Computed values

r²SCAN+rVV10 predicts that the tetragonal ZnGeAs2(100)/tetragonal ZnSnAs2(100) heterojunction, coincidence cell 3 (remark: not checked against measurements) has a valence-band edge of ZnGeAs2 above that of ZnSnAs2 of -0.02 eV and a conduction-band edge of ZnGeAs2 above that of ZnSnAs2 of 0.30 eV.
r²SCAN shifted to the HSE06 gap predicts that AgCaO6Se2 (C2/c) has a direct contribution to the absorption coefficient at 589 nm of 22 per μm and a maximum theoretical PV efficiency for a 0.5-micrometer-thick absorber (direct absorption only) of 14.2 %.
GW (G0W0 from r²SCAN) gives orthorhombic ruthenium ditelluride a theoretical direct gap Eg^dir of 1.43 eV, a Z factor at the valence band edge of 0.78, a QP renormalization factor Z_CBM of 0.74, a theoretical band-gap energy (incl. SOC) of 0.75 eV and a theoretical direct band gap with SOC of 1.48 eV. Measurements on RuTe2 (phase not stated) find a band gap of 0.25 eV (thermal gap).
r²SCAN+U predicts that YVO3 (P21/c) has a m*_DOS (electrons) of 4.8 m₀, a conduction band effective density of states Nc at 300 K of 2.6e+20 cm^-3, an E(next same-spin CB) − E(lowest CB) of 0.14 eV, a hole effective mass mp* of 8.5 m₀, a hole DOS mass mdh of 12 m₀ and an effective density of states in the valence band at 300 K of 1.1e+21 cm^-3.
DFT-r2SCAN predicts that ordered Ba1.5Ca0.5SbO3 (P-3m1) has a fraction of daylight transmitted by a 10-nm-thick film of 73 %.
DFT-r2SCAN gives SrSnS2F (P4/nmm) an elastic constant C12 of 37.8 GPa.
r²SCAN+U gives AgLa7Mn8O23 (Pm) an Ag 4d contribution to N(EF) in states per eV per Ag atom of 0.003, a La 5d contribution to N(EF) in states per eV per La atom of 0.007, a La 4f contribution to N(EF) in states per eV per La atom of 0.003, a Mn 3d contribution to N(EF) in states per eV per Mn atom of 0.22 and an O 2p contribution to N(EF) in states per eV per O atom of 0.068.
HSE06 with a spin-orbit shift predicts that PtSe2 on BiClTe has a theoretical band gap of BiClTe of 1.337 eV and a theoretical band gap of PtSe2 of 1.741 eV.
r²SCAN with HSE06 band edges predicts that the point defect Ba_{K} in AgKO (I4/mmm) (at the allowed chemical potentials that minimize its formation energy) (remark: further charges may be stable) has an E_form (EF at midgap) of 0.56 eV.
DFT-HSE06 gives the point defect V_{Hg} in HgNa4P2 (R-3m) an ε(+/2+) − Ev of 0.00 eV, an Ec − ε(+/2+) of 1.58 eV, an ε(0/+) − Ev of 0.73 eV, an Ec − ε(0/+) of 0.86 eV, an ε(-/0) − Ev of 1.46 eV and an Ec − ε(-/0) of 0.13 eV.
DFT-HSE06 gives the point defect Pd_{Hf} in Hf–O glass (33.3 at.% Hf and 66.7 at.% O) (remark: this method missed its lab check; a learned potential made the glass) a site-to-site standard deviation of the vertical transition level (-1 → 0) relative to the valence band maximum of 0.28 eV, a site-to-site standard deviation of the vertical transition level (-1 → -2) relative to the valence band maximum of 0.42 eV, a site-to-site standard deviation of the vertical transition level (-2 → -1) relative to the valence band maximum of 0.22 eV and a site-to-site standard deviation of the vertical transition level (-2 → -3) relative to the valence band maximum of 0.52 eV.
DFT-r2SCAN predicts that CuF6KLi (C2/m) has a conduction-band effective mass along a of 1.2 m₀ and an effective electron mass along c* of 38 m₀.
DFT-r2SCAN gives the 193Ir Mössbauer resonance in IrLi2PdSc2Sn2 (P-4m2) a ΔEQ(Ir) of 0.32 mm/s, an iridium electric field gradient (Vzz) of 2.06 ×10²¹ V/m² and an EFG asymmetry parameter η at the Ir site of 0.00.
DFT-r2SCAN gives Cl interstitial at the MoSi2/Si interface with MoSi2(110) ∥ Si(111) (incorporated dose: 1.95x10^14 at/cm2) (remark: another sort of site lies lower; a nearly equal site gives another shift; the contact is strongly strained; a lone dopant may differ; an idealized interface; this method failed its lab check) a dopant energy at the interface relative to that in bulk MoSi2 of -9.07 eV and a partitioning energy (bulk MoSi2 minus bulk Si) of 6.66 eV.
r²SCAN+rVV10 with HSE06 band edges predicts that the rhombohedral InGaZnO4(11-20)/tetragonal Pb2ZrTiO6(110) [perovskite (100)] heterojunction (remark: this method missed its lab check) has a conduction-band edge of InGaZnO4 above that of Pb2ZrTiO6 of -0.83 eV.
r²SCAN+rVV10 predicts that P-4m2 AlInP2(001) [zincblende (100)] on I-42d MgGeP2(001), fit 2 (remark: not checked against measurements) has a valence-band edge of AlInP2 above that of MgGeP2 of 0.02 eV and a conduction-band edge of AlInP2 above that of MgGeP2 of 0.14 eV.
DFT-r2SCAN predicts that Ca6LaZn2 (C2/m) has an absolute value of eQV_zz/h at the zinc nucleus of 4.80 MHz and a highest Zn NQR frequency of 1.39 MHz.
DFT-r2SCAN gives Sr2PdAuN (P4/mmm) a gold electric field gradient (Vzz) of -8.05 ×10²¹ V/m² and an EFG asymmetry parameter η at the Au site of 0.00.
r²SCAN+U predicts that orthorhombic vanadyl sulfate (T = 300 K) has a median group velocity of heat-carrying phonons along the direction of lowest thermal conductivity of 2.7 km s⁻¹ and a median lifetime of heat-carrying phonons along the direction of lowest thermal conductivity of 9.1 ps.
DFT-r2SCAN predicts that LaNiPtGa2 (P4/nmm) has a platinum electric field gradient (Vzz) of 2.39 ×10²¹ V/m² and an EFG asymmetry parameter η at the Pt site of 0.00.
DFT-r2SCAN predicts that GaLa2 (Immm) has an energy above the convex hull of 64 meV atom⁻¹, a cohesion energy of 4.00 eV atom⁻¹, a density of states at the Fermi level of 0.81 per eV per atom, a bare Sommerfeld coefficient of 5.70 mJ/(mol K²) and a density of 6.51 g cm⁻³.
r²SCAN with HSE06 band edges predicts that the point defect Cl_{O} in 2H-barium nickelate (P63/mmc) (at the allowed chemical potentials that minimize its formation energy) (remark: further charges may be stable) has an E_form at the VBM (q = +1) of 0.16 eV.
r²SCAN with HSE06 band edges predicts that the point defect O_{N} in copper nitride (Pm-3m) (host decomposition products as atomic reservoirs) has an E_form (EF at midgap) of 0.67 eV.
r²SCAN+rVV10 with HSE06 band edges gives the orthorhombic ZnSb(010)/monoclinic BiS2(10-1) heterojunction (remark: this method missed its lab check) a conduction-band edge of ZnSb above that of BiS2 of 0.01 eV.